{"compound": "reaction Al(CH3CH(CH2)CH3)* → Al* + CH3CH(CH2)CH3* on η2-CuAl(001)", "method": "non-spin-polarized r²SCAN+rVV10//rev-vdW-DF2", "remark": "the same calculation in rev-vdW-DF2 missed its lab check; these minima needn't be the lowest", "forward barrier from the local minimum just before the transition state [eV]": 0.192, "reverse barrier from the local minimum just after the transition state [eV]": -0.033}
{"compound": "reaction HfH(NH2)(Cp)* → HfH(Cp)* + NH2* on HfN(100)", "method": "non-spin-polarized r²SCAN+rVV10//rev-vdW-DF2", "remark": "the same calculation in rev-vdW-DF2 missed its lab check; these minima needn't be the lowest", "forward barrier from the local minimum just before the transition state [eV]": 1.296, "reverse barrier from the local minimum just after the transition state [eV]": 0.397}
{"compound": "AlH2 dissociation into AlH and H on Ni2Al3(10-11)", "method": "non-spin-polarized r²SCAN+rVV10//rev-vdW-DF2", "remark": "the same calculation in rev-vdW-DF2 missed its lab check; these minima needn't be the lowest", "forward barrier from the local minimum just before the transition state [eV]": 0.260, "reverse barrier from the local minimum just after the transition state [eV]": 0.232}
{"compound": "CH2NC(CH3)NCH dissociation into CHNC(CH3)NCH and H on RuAl(110)", "method": "non-spin-polarized r²SCAN+rVV10//rev-vdW-DF2", "remark": "the same calculation in rev-vdW-DF2 missed its lab check; these minima needn't be the lowest", "forward barrier from the local minimum just before the transition state [eV]": 0.129, "reverse barrier from the local minimum just after the transition state [eV]": 0.657}